* hafnium silicate (space group I41/amd), Sc(Hf), charge +1, spin 1, about C1 symmetry, nucleus: O with 1 Si at 1.67 Å, 1 Hf at 2.15 Å and 1 Sc at 2.77 Å, 2.87 Å from the atom with the most spin: PBEsol on HSE06 geometries (remark: a lower, rearranged state exists) isotropic ¹⁷O hyperfine coupling a -12.1 MHz, axial ¹⁷O hyperfine coupling b (A∥ = a + 2b) -31.3 MHz, quadrupole coupling eQVzz/h of ¹⁷O -5.88 MHz, net spin on the atom (in its Voronoi cell) 0.463 electrons
* vacant O site near the interface of La-doped HfO2/SiO2 on Si(001), 1.0 Å into the amorphous HfO2 from interface 2, the first interface of SiO2 with HfO2, total charge +1, reaction: H in the O vacancy → the vacancy + H on a nearby anion: HISS + transition-state theory with a kT/h prefactor (remark: one path at one site in one model; an end point may not be fully relaxed; may include a change elsewhere in the stack; not checked against measurements) log10 of the zero-point-corrected reverse rate per second (at 125 °C) 5.5, log10 of the zero-point-corrected reverse rate per second (at 400 °C) 8.8
* gas-phase dissociative electron attachment e⁻ + GeCl2(PMe3) → GeCl(PMe3)⁻ + Cl: CCSD(T)//ωB97X-D3(BJ) (remark: not checked against measurements) thermochemical threshold energy at 0 K 3.33 eV
* V_O with added N near the a-La2O3/a-SiO2 interface, depth in a-La2O3 = 1.8 Å, relative to interface 1: HISS (remark: one site in one model; a metastable level in HSE06; the passivant doesn't stay bonded at the defect; includes a wider rearrangement of the stack; an unsure charge correction; its depth differs with its charge; the same calculation in HSE06 missed its lab check) transition level above valence band of amorphous La2O3 (+4/+3) 2.94 eV